{"formula": "single adatom of Mo on the Cu(111) substrate capped with one pseudomorphic Pd layer", "xc": "r2SCAN+rVV10", "remark": "a lower site may have been missed; the adatom is metastable, as it's lower once it enters or rearranges the surface; the adatom is partly embedded, or the surface buckles under it; the added element's arrangement is assumed", "energy change for site exchange with a surface atom [eV]": -1.393}
{"formula": "the reaction SiHCl3* → SiCl3* + H* on Si-terminated NiSi2(111) precovered with 15.6 Si per nm²", "case": "1.15 nm² cell", "xc": "rev-vdW-DF2", "remark": "this method missed its lab check on clean surfaces' barriers", "activation energy (Ea) relative to the adsorbed reactant state [eV]": 0.69, "ETS − E(gas-phase reactant) [eV]": 0.34, "coverage-induced shift of the transition-state energy from its clean-surface value, both relative to the gas phase [eV]": 0.22}
{"formula": "Q³ α-cristobalite SiO2(101) surface (4.9 SiOH nm⁻²)", "case": "band of the N-Si stretch of SiH bonded to two N and O (mixed with the symmetric N-C stretch of CH3 bonded to N; one mode per cell) at the reacting site after the step Hf-O-H* + SiH(NMe2)3 → Hf-O-SiH(NMe2)2* + HNMe2 (earlier: HfCl4 binds at O-H and loses Cl as HCl, then H2O replaces the grafted group's Cl with OH, releasing HCl (three times)), supercell cross-section 1.6 nm²", "xc": "rev-vdW-DF2", "remark": "such values missed their lab check in r2SCAN+rVV10; the product may have lower forms", "ν̃_harm [cm^-1]": 590}
{"formula": "a shorted capacitor of polar (Pca21) HfO2 (001) between Ti-ended TiN(111) electrodes", "case": "8 cation planes thick, rock-salt TiN strained to fit the film, abrupt single-domain model, polarization counted from cubic fluorite, with 1 O removed for each outermost cation at its top interface, polarized away from the top interface", "xc": "PBEsol on r2SCAN+rVV10 geometries", "remark": "not checked against measurements", "normal component of the electric field within the film (negative if directed against the polarisation) [MV/cm]": 0.1}
{"formula": "clean Ti(0001)", "case": "surface Ti atom (bonded to 9 Ti, and to 2 O and 3 C of the adsorbate; level with the adsorbate-free surface's top heavy atom) beside reacted Mo(CO)6 (split into C4MoO4 (on Ti), C (on Ti), O (on Ti) and CO (on Ti)), adsorbate coverage of 0.84 per nm²", "xc": "r2SCAN on r2SCAN+rVV10 geometries", "remark": "other products may be lower", "Bader charge on Ti in the ground state [e]": 1.15, "net Bader charge of the core-ionized titanium atom, core-hole charge included [e]": 0.66}
{"formula": "hexagonal La2O3", "sg": "P-3m1", "case": "nickel substituting for lanthanum (Ni_La), overall spin moment 4 μB when the defect charge is +1, 3 μB when it is 0", "xc": "HSE06", "remark": "the same atoms are lower as another defect; the host itself traps this carrier about as well", "(+/0) defect level above the top of the valence band [eV]": 0.70, "(+/0) defect level below the bottom of the conduction band [eV]": 4.54}
{"formula": "theta-TaN", "sg": "P-6m2", "case": "He migration by the interstitial mechanism, path: the lowest for long-range travel along one line", "xc": "PBEsol", "remark": "not checked against measurements", "Em(ΔV/V0 = -1.5%, hydrostatic strain) [eV]": 1.060, "Em(ΔV/V0 = +1.5%, hydrostatic strain) [eV]": 1.068, "migration energy at -2% biaxial strain in the (001) plane [eV]": 1.143, "migration energy at +2% biaxial strain in the (001) plane [eV]": 0.972, "migration energy at -1% strain under uniaxial stress along [100] [eV]": 1.090, "migration energy at +1% strain under uniaxial stress along [100] [eV]": 1.061}
{"formula": "fluorinated α-Al2O3(1-102) with 8.2 terminal F and 8.2 μ-F per nm²", "case": "etch step *AlF + *O + HF(g) + H2O(g) → *AlF-F + *O-H + H2O(g), where F is shared with Al (HF splitting its H-F bond over AlF and O, with H2O as the proton's relay), at a site with one Al that starts bonded to O at 1.83, O at 1.85, O at 1.88, O at 1.94, O at 2.00 and F at 1.93 Å, 1.22 nm² cell", "xc": "rev-vdW-DF2//r2SCAN+rVV10", "remark": "not checked against measurements; other bonds change too; the surface is metastable, as it has a lower form", "E_rxn (non-interacting products minus non-interacting reactants) [eV]": 0.50, "net energy change from separated reactants to separated products at the best site located [eV]": -0.53}